First-principles data

LaIn4 (space group Cmmm)
functional: DFT (r2SCAN)
total magnetic moment per atom: 0.0 Bohr magnetons per atom